First-principles data

Cs2MnSe2 (space group Ibam), neutral F interstitial, 30-atom cell | TASK (remark: not the ground state) | total spin magnetic moment of the cell 28.99 Bohr magnetons | maximum local spin moment 4.511 Bohr magnetons
bridgmanite (MgSiO3) (space group Pnma), Fe substituting for Mg, 1 in 8 | PBEsol+DMFT | largest long-lived d-shell local moment in the paramagnetic state 3.864 Bohr magnetons | max. instantaneous d moment 3.882 Bohr magnetons
Ga₅RhZr₃ (space group P6̄2m) | PBEsol | C33 218.2 GPa | C44 109.5 GPa | ν (Hill average) 0.271 | vL (polycrystal) 5.488 km s⁻¹ | polycrystalline shear wave velocity 3.077 km s⁻¹ | elastic-constant Debye temperature TD 397.7 K
MnNbO₄ (space group I4̄m2) | PBEsol | bulk modulus B 158 GPa